Simulation summary

r2SCAN on r2SCAN+rVV10 geometries predicts that a surface Hf atom (bonded to 7 O, and to F of the adsorbate; 3.7 Å below the adsorbate-free surface's top heavy atom) beside intact adsorbed ClF3 on amorphous HfO2 with 6.7 OH per nm² (coverage 0.84 per nm²) (remark: one small patch, and a learned potential made the glass; at best metastable, as a reacted form is lower) has a Bader effective charge of hafnium in the ground state of 2.67 e and a Hf Bader charge (core-hole state, incl. hole charge) of 2.81 e.
TASK on r2SCAN geometries predicts that crystalline InGaZnO<sub>4</sub> (R3m) at a substitutional Ge doping level of 3.1×10²¹/cm³ (Zn-site fraction 25%) (crystalline, separate Ga and Zn layers, periodic dopants (q = 0), undoped r2SCAN cell, w/o SOC) (remark: not checked against measurements) has a doped-to-undoped band velocity ratio at the Fermi surface, corrected for supercell band folding of 1.11, a Bloch spectral weight of the unfolded band at the Fermi level E<sub>F</sub> of 74 %, a Ge character of the band at the Fermi surface of 10 % and a band weight on replaced host atom (undoped, at FS) of 1.9 %.
DFT-r2SCAN gives a Sc<sub>Si</sub> center in diamond cubic Si [Fd-3m] (q = +1, Sc displaced from the lattice site after relaxation) (remark: rough, as its electronic state depends on the k-points) an interatomic distance between Sc and the closest of the silicon atoms neighboring it or its unrelaxed position of 2.57 Å, a 2nd shortest Sc–Si distance, counting neighbors of Sc and of its unrelaxed position of 2.62 Å and a distance r(Sc–Si) to the 3rd–4th nearest Si (counting atoms neighbouring Sc or its initial position) of 2.70 Å.
RPBE//rev-vdW-DF2 gives SiH<sub>3</sub>OH(ads) → SiH<sub>3</sub>(ads) + OH(ads) on Mo(111) (remark: not checked against measurements) a ΔE<sub>rxn</sub> (species adsorbed separately) of -1.35 eV.
RPBE//r2SCAN+rVV10 gives the reaction HCl(g) → Cl(surface) + 1/2 H2(g) on bare Ag(111) following chlorine adsorption, 20.8 × 10¹⁴ cm⁻² Cl added (0.86 nm² supercell) (remark: r2SCAN+rVV10 missed its lab check; a rebuilt layer, which a real surface needn't reach) a mean differential reaction energy over the range from zero to this coverage of 0.10 eV.
r2SCAN + a Boltzmann size-effect model predicts that B2 RhAl (J ⟂ [10-1] within the (111) surface plane, single crystal, Fuchs-Sondheimer-type diffuse surfaces with p = 0) (remark: not checked against measurements; its bulk resistivity comes from a calculation that missed its lab check) has a resistivity of a 5 nm wide square wire at 295 K of 32.1 μΩ-cm, a resistivity of a 10 nm wide square wire at 295 K of 19.0 μΩ-cm and a resistivity of a 20 nm wide square wire at 295 K of 12.2 μΩ-cm.
r2SCAN+rVV10 gives the reaction [CH3S]* + MoCl5 → Cl* + [CH3S]MoCl4 at a full inhibitor layer of methanethiol (bound by MeSH + OH* → CH3S* + H2O; 4.5 per nm²), less one molecule per cell, on amorphous Al<sub>2</sub>O<sub>3</sub> film surface with an areal OH density of 7.2/nm² (surface cell area 1.11 nm²) (remark: an unconfirmed saddle; one patch of a glass that a learned potential made; the slab has a lower form) a d(Mo–S) of the reacting pair at the TS of 2.38 Å, a d(Cl–Al) of the reacting pair at the TS of 2.79 Å, a d(Mo–Cl) of the reacting pair at the TS of 2.53 Å and a d(S–Al) of the reacting pair at the TS of 2.61 Å.
DFT-r2SCAN predicts that an O atom (bonded to 2 In and 1 Ga; 2.98 Å from the defect) at an O vacancy holding two H (charge 0; as two H on metals; the missing O was bonded to 2 In and 1 Ga; nearest metals Ga at 1.8 Å, In at 2.3 Å, Zn at 2.8 Å, In at 2.9 Å and Zn at 3.5 Å) in InGaZnO<sub>4</sub> (amorphous, quench rate = 270 K/ps) (remark: not checked against measurements; a learned potential made the glass; includes a lasting rearrangement of the glass; with the core hole its sign may differ) has an initial-state O 1s core-level shift (CLS) from the mean O binding energy in the defect-free film of 0.12 eV and a change in the atom's initial-state O 1s binding energy on introducing the defect of 0.05 eV.
PBE0-D3(BJ) predicts that gaseous Rh(iPr-amd)(cod) (cod: 1,5-cyclooctadiene, iPr-amd: N,N'-diisopropylacetamidinato) has a molecular dipole moment of 1.29 D, a HOMO energy level of -5.32 eV, a calculated ε<sub>LUMO</sub> − ε<sub>HOMO</sub> of 4.81 eV, a ZPVE of 1123.2 kJ mol⁻¹, a standard absolute molar entropy, 298 K of 625 J/(mol K) and a harmonic frequency of the strongest IR band of 1563 cm⁻¹.
B3LYP-D4/C-PCM gives TS1 for Ti–O bond cleavage in Ti(OH)<sub>2</sub>F-OTi(OH)<sub>3</sub> (TiO<sub>2</sub> cluster model) by aqueous HF<sub>2</sub>⁻ (3 further explicit waters, etchant at 1 mol/L, a path on which the metal first binds the new group; at this point: Ti-F forms and H transfer) a d(Ti–O) for the bond to the leaving group of 1.802 Å, an abs(ν<sub>imag</sub>) of 89 cm⁻¹, a titanium–fluorine separation along the forming bond of 2.907 Å and a ∠(incoming group···central atom–leaving group) of 79 °.
DD-r2SCAN predicts that an As<sub>N</sub> center in β-Si<sub>3</sub>N<sub>4</sub> (ground-state configuration in each charge state) (remark: not checked against measurements) has an algebraically smallest eigenvalue of P<sub>ij</sub>, the elastic dipole tensor, in the 0 charge state (positive if the crystal expands) of 6.4 eV, a middle principal value of the elastic dipole tensor P<sub>ij</sub> at q = 0 (positive = expands the crystal) of 23.8 eV and a highest principal component of the elastic dipole tensor, P<sub>max</sub> (charge state 0, positive for expansion of the host) of 33.2 eV.
RPBE//r2SCAN+rVV10 predicts that the etch step (*O)4Si + H2O(g) → (*O)3Si(OH) + *OH (H2O breaking the Si-O back bond) on bare α-quartz SiO2(0001), closed by siloxane bridges (cell area 1.44 nm²) (remark: r2SCAN+rVV10 missed its lab check on barriers; a higher saddle may lie on the way) has a ΔE‡ relative to the adsorbed reactants of 3.08 eV, a barrier height relative to the separated reactants of 3.11 eV and a back-reaction barrier from an intermediate of 0.60 eV.
DFT-HSE06 predicts that an O vacancy near the interface of nitrided SiO2 on Si(001) (1.2 Å into the amorphous SiO2 from interface 1, total charge 0, reaction: Si-Si + H2 → Si-H + H-Si) (remark: one path at one site in one model; not checked against measurements) has an energy of the initial state with respect to the neutral site plus free H<sub>2</sub> of 0.07 eV, a transition-state energy, E<sub>TS</sub>, with the bare neutral site and H<sub>2</sub> in the gas phase as the energy zero of 2.43 eV and an E<sub>FS</sub> relative to neutral site + H<sub>2</sub>(g) of 0.26 eV.
rev-vdW-DF2 gives CH<sub>3</sub>NCNCH<sub>3</sub> adsorbed on a silicon-terminated CoSi<sub>2</sub>(111) slab precovered with 5.4 chlorine atoms per nm² (supercell area of 1.12 nm²) (remark: the surface itself rearranges; the layer has a lower arrangement that the search missed) a sum of net atomic Bader charges over the adsorbate of -1.15 e, a work-function difference between the surface with and without the adsorbate of -0.44 eV and a maximum harmonic vibrational wavenumber of the adsorbate of 3044 cm⁻¹.
LAK + Landauer transport gives the Σ21 (4-21)[11-2] symmetric tilt grain boundary in CsCl-type NiAl (remark: the same calculation in r2SCAN missed its lab check on pure metals' clean boundaries) a specific resistance of 0.653 fΩ m², a mean probability of electron backscattering at the interface of 40.1 % and a Landauer conductance per unit cross-sectional area of 0.6137 ×10¹⁵ S/m².
r2SCAN+rVV10 predicts that SiH(NMe2)3 adsorbed on bare NiSi(010), in the setting Pnma, whose b is the shortest axis (coverage 0.89 × 10¹⁴ cm⁻², molecular state) (remark: the thin slab distorts; the surface is metastable, as it has a lower form; at best metastable, as a reacted form is lower in r2SCAN+rVV10) has a length of the shortest adsorbate-to-surface Si-Ni bond of 2.29 Å, a length of the shortest adsorbate-to-surface N-Si bond of 1.92 Å, a length of the shortest adsorbate-to-surface H-Ni bond of 1.52 Å, a maximum change in Si–H bond length upon adsorption of 0.251 Å, a maximum change in Si–N bond length upon adsorption of 0.233 Å and a maximum change in C–N bond length upon adsorption of 0.039 Å.
transition-state theory on rev-vdW-DF2 with r2SCAN+rVV10's prefactor predicts that one Co adatom on H-terminated Ru(0001) with H in every fcc hollow (remark: the same calculation in r2SCAN+rVV10 missed its lab check on barriers) has a jump rate per path along the easiest diffusion direction at 25 °C of 1.4e+06 s⁻¹, a jump rate per path along the easiest diffusion direction at 100 °C of 2.7e+07 s⁻¹, a jump rate per path along the easiest diffusion direction at 250 °C of 8.1e+08 s⁻¹ and a jump rate per path along the easiest diffusion direction at 400 °C of 5.4e+09 s⁻¹.
RPBE gives the fcc Rh Σ13(320)[001] STGB (remark: not checked against measurements) a work of separation of 3.13 J/m2.
r2SCAN ΔSCF on r2SCAN+rVV10 geometries predicts that a C atom (bonded to 3 H and C; one of 2 alike) of gaseous hexane (free molecule) has a C 1s BE (vs. E<sub>vac</sub>, one-point calibration to experiment) of 290.43 eV, a C 1s core-level shift with respect to C bound to 4 H atoms in gaseous CH<sub>4</sub> of -0.41 eV, an initial-state term of ΔE<sub>B</sub>(C 1s) relative to C attached to 4 H in CH<sub>4</sub> gas of 0.14 eV and a C 1s core-level shift minus its initial-state part, relative to C bonded to 4 H in gas-phase CH<sub>4</sub> of -0.55 eV.
CCSD(T)//ωB97X-D3(BJ) gives the gas-phase ligand-exchange reaction ZnCl<sub>2</sub> + AlH<sub>3</sub> → ZnHCl + AlH<sub>2</sub>Cl (remark: not checked against measurements) a heat of reaction ΔH at 298 K of -47.7 kJ mol⁻¹.
r2SCAN+rVV10 predicts that the reaction NH2* → NH* + H* (decomposition of an adsorbed fragment; the group's H moves to a surface C atom that is two bonds from its site) at two neighbouring top atoms (C-NH2 and bare C) on otherwise H-passivated 4H-SiC(000-1) (0.98 nm² supercell) has a zero-point energy difference between transition state and initial state of -0.17 eV and a change in zero-point energy on reaction of -0.08 eV.
ωB97M-V//ωB97X-D3(BJ) predicts that the gas-phase DEA reaction e⁻ + BCl → B⁻ + Cl (remark: not checked against measurements) has a reaction threshold energy from thermochemistry at 0 K of 5.02 eV.
ωB97M-V//ωB97X-D3(BJ) gives the gas-phase dissociation SiHMe(OEt)⁻ → SiMe(OEt) + H⁻ (remark: not checked against measurements) an E<sub>diss</sub> at 0 K of 2.51 eV.
DFT-HSE06 gives a single H substituting for one O in amorphous In–Ga oxide of composition In:Ga = 1:2 (mean over 3 sites with 1 In and 3 Ga nearby) (remark: a learned potential made the glass; not checked against measurements; the RPA puts such levels lower in energy; some of its traps are shallow in r2SCAN, and may ionise in a larger cell) an E<sub>CBM</sub> - E(1+/1-) of -0.76 eV and an energy separation E<sub>C</sub> − E<sub>T</sub> for the +1/-1 transition, each charge state having made any downhill hop of -0.76 eV.